crystal; case; theory; remark; average defect-induced change in the initial-state O 1s binding energy of the same atoms [eV]
amorphous In-Ga-O with In:Ga = 1:5; "14 O atoms (those within 4 Å of the defect) at an O vacancy (charge +2; the missing O was bonded to 1 In and 2 Ga; nearest metals Ga at 1.9 Å, In at 2.2 Å, Ga at 2.3 Å, Ga at 3.2 Å and Ga at 3.3 Å)"; r2SCAN meta-GGA; "not checked against measurements; a learned potential made the glass; without the cell's charged background, about 0.2 eV higher per unit of positive charge"; 0.05